Simulation summary

HfO2 [Pca21], Si on Hf's site, charge -2, C1 symmetry by PBEsol at r²SCAN's lattice => bond length Si-O (the shortest at the defect) 1.776 Å